## YRhF6 [R-3]
DFT-r2SCAN results
bulk elastic modulus: 17 GPa

## Ba2PdAg3 [Fmmm, #69]
DFT-r2SCAN results
ε″ (interband, 3 eV): 7.3
ε″ (interband, 5 eV): 3.5

## LaYIn2Se4 [P2/m, #10]
r2SCAN+rVV10 shifted to the HSE06 gap results
calculated E_onset − Eg: 0.93 eV
photon energy at which the direct absorption coefficient reaches 10 μm⁻¹: 2.80 eV
α at 589 nm (direct transitions only): 1.2 per μm
η_max of an ideal 0.5 μm thick solar cell (direct transitions only): 11.3 %

## Rb2Au3Sn2 [P21/c]
DFT-r2SCAN results
calculated electronic band gap: 0.00 eV

## NpIr2P2 [P4/nmm, #129]
DFT-r2SCAN results
density of states at the Fermi level: 0.32 per eV per atom

## CaLa2ScTe4 [P2/m]
r2SCAN+rVV10 results
L*: 43
CIELAB a*: 7
CIE b*: -16
C* (CIELAB color): 17

## V2MoCr3 [Cmmm, #65]
DFT-r2SCAN results
occupation n_3d per V atom: 3.9
centroid of the occupied V 3d PDOS (EF = 0): -1.56 eV
occupation n_4d per Mo atom: 5.3
centroid of the occupied Mo 4d PDOS (EF = 0): -2.59 eV
occupation n_3d per Cr atom: 5.2
centroid of the occupied Cr 3d PDOS (EF = 0): -1.71 eV

## Nb11Co4Ir9 [Cmmm, #65]
DFT-r2SCAN results
DOS(EF) (with SOC): 0.47 per eV per atom
E_coh with spin-orbit coupling: 6.53 eV/atom

## Li4(OH)3Br [P21/m, #11]
DFT-r2SCAN results
electron mass parallel to the a-axis: 0.49 m0
b-axis electron effective mass: 0.59 m0
electron effective mass perpendicular to the ab plane: 0.61 m0

## Y4CS [P2/m, #10]
DFT-r2SCAN results
mean net atomic charge of C from Bader analysis: -2.48 e
mean net atomic charge of S from Bader analysis: -1.81 e

## Ba2RhO5 [Pnma]
r2SCAN shifted to the HSE06 gap results
index of refraction along a at a wavelength of 589 nm: 3.63
refractive index nb at 589 nm: 4.11
refractive index nc at 589 nm: 3.43

## Na2ScInSi4O12 [C2]
r2SCAN shifted to the HSE06 gap results
refractive index n (λ → ∞): 1.67
high-frequency dielectric constant: 2.78
index of refraction at 589 nm: 1.68
long-wavelength Δn: 0.015
Δn at 589 nm: 0.016
Abbe number Vd: 63

## Nb2Ru2SbAs [Pm, #6]
DFT-r2SCAN results
calculated electronic band gap: 0.48 eV

## C4H8Cl2CuN2O4 [C2/c, #15]
r2SCAN+rVV10 results
C11: 42.2 GPa
C12: 19.0 GPa
C13: 16.3 GPa
C22: 43.9 GPa
C23: 18.0 GPa
C33: 28.5 GPa

## CuAuGa2Se4 [I-4, #82]
r2SCAN shifted to the HSE06 gap results
n⊥c (λ = 589 nm): 3.33
refractive index nc at 589 nm: 3.23

## IrSi2 [Fm-3m]
DFT-r2SCAN results
reflectance at 450 nm: 29 %
reflectance at 550 nm: 58 %
reflectance at 633 nm: 72 %
reflectance at 650 nm: 73 %

## BaLaMnSe4 [Cmcm, #63]
r2SCAN+rVV10 results
Ba 5d partial density of states at the Fermi level per eV per Ba atom: 0.034
La 5d partial density of states at the Fermi level per eV per La atom: 0.025
La 4f partial density of states at the Fermi level per eV per La atom: 0.013
Mn 3d partial density of states at the Fermi level per eV per Mn atom: 0.24
Se 4p partial density of states at the Fermi level per eV per Se atom: 0.17

## Ag2CdSiSe4 [I-42m, #121]
r2SCAN+rVV10 results
C11: 68.9 GPa
C12: 52.0 GPa
C13: 50.9 GPa
C33: 71.9 GPa
C44: 13.5 GPa
C66: 20.9 GPa

## KTl2Sn2Br7 [Imm2, #44]
r2SCAN+rVV10 results
first-neighbor distance r(Sn–Br): 2.67 Å
first-neighbor distance r(Tl–Br): 3.12 Å
first-neighbor distance r(K–Br): 3.43 Å

## Co(NH3)2Cl2 [C2/m, #12]
r2SCAN+U+rVV10 results
electron DOS mass mde: 22 m0
effective density of states at the conduction band edge at 300 K: 2.6e+21 per cm³
spacing of the two lowest conduction bands in the spin channel of the CBM: 0.00 eV
effective hole mass: 5.6 m0
mh* (DOS): 10 m0
VB effective density of states at 300 K: 8.5e+20 per cm³

## Ba2Au3Ga4Sb [P-4m2, #115]
DFT-r2SCAN results
mean Ba Bader volume: 25.9 Å³
mean Au Bader volume: 27.8 Å³
mean Ga Bader volume: 18.2 Å³
mean Sb Bader volume: 28.6 Å³

## Ba2PrRuO6 [Fm-3m]
DFT-HSE06 results
remark: 4f levels left out
calculated electronic band gap: 2.26 eV

## LiCa2SiN3 [P21/c, #14]
r2SCAN + SOC results
SOC-corrected r2SCAN band gap: 3.30 eV

## C4H16B2N2 [P-1]
DFT-HSE06 results
calculated smallest valence-to-conduction band separation at the same k-point: 7.26 eV
calculated energy gap including spin-orbit interaction: 6.87 eV

## Cs2AgScI6 [Fm-3m]
r2SCAN + SOC results
SOC-corrected r2SCAN band gap: 2.23 eV

## plumbous oxide [I4/m, #87]
r2SCAN+rVV10 results
splitting of the top two valence bands: 0.92 eV

## Sc2MoRh5B2 [P4/mbm, #127]
DFT-r2SCAN results
reflectance dip wavelength: 660 nm
dip reflectance: 48 %

## CaZrTiIr2 [I-4m2, #119]
DFT-r2SCAN results
calculated energy gap including spin-orbit interaction: 0.00 eV

## copper cobaltite [I41/amd, #141]
r2SCAN+U results
volume: 9.2 Å^3/atom

## ScZr [C2/m, #12]
DFT-r2SCAN results
ε″ (interband, 3 eV): 14
ε″ (interband, 5 eV): 6.5

## C40H32N2O4 [P-1, #2]
r2SCAN+rVV10 results
mean net atomic charge of C from Bader analysis: 0.08 e
mean net atomic charge of H from Bader analysis: 0.13 e
mean net atomic charge of O from Bader analysis: -1.21 e
mean net atomic charge of N from Bader analysis: -1.29 e

## Sr4InSi3 [Pmm2, #25]
DFT-r2SCAN results
modulus of rigidity: 31.1 GPa
E-modulus: 74.6 GPa
Poisson ratio (ν): 0.20
crystal density: 3.81 g/cm³
hydrostatic bulk modulus: 41.3 GPa
elastic anisotropy index Aᵁ: 0.12